Simulation summary

[TASK on r²SCAN geometries] cubic BN (F-43m) with Si on 6.25% of the B sites (5.3×10²¹ cm⁻³), periodic array of neutral dopants, at the undoped r2SCAN lattice, no spin-orbit coupling (remark: not checked against measurements; the Fermi level is uncertain): height of the Fermi level above the conduction band bottom = 1.254 eV
[HSE06 on r²SCAN geometries] Pmc21 MgZnO₂ doped with 1.3×10^21 cm^-3 Sb on Zn sites (6.25% substitution), ordered alloy, neutral dopant supercell, cell not relaxed after doping (undoped r2SCAN lattice), m site, no spin-orbit (remark: not checked against measurements; another form is close in energy, and other methods may prefer it): Fermi energy measured from the bottom of the conduction band for rigid filling of the undoped host bands with as many electrons = 1.103 eV, density of states at the Fermi energy for a rigid-band model of the pristine host with equal electron density = 2.2e+21 per eV per cm³
[TASK on r²SCAN geometries] P-4m2 GaAlAs₂ with 6.8×10²⁰ Si atoms/cm³ occupying 6.25% of the Al positions, ordered alloy, periodically repeated neutral dopants, lattice constants fixed at the undoped r2SCAN values, no SOC (remark: not checked against measurements; the sampled k-points may miss some valleys): height of the Fermi level above the conduction band bottom = 0.447 eV
[HSE06 on r²SCAN geometries] yttrium-doped R3m InGaZnO₄ with a dopant concentration of 1.4×10²¹ cm⁻³ (11.1% of the zinc sites), Ga and Zn on separate crystal planes, periodically arranged neutral dopants, cell fixed to the undoped r2SCAN one, spin-orbit interaction omitted (remark: not checked against measurements): Fermi energy measured from the bottom of the conduction band for rigid filling of the undoped host bands with as many electrons = 1.329 eV, density of states at the Fermi energy for a rigid-band model of the pristine host with equal electron density = 2e+21 per eV per cm³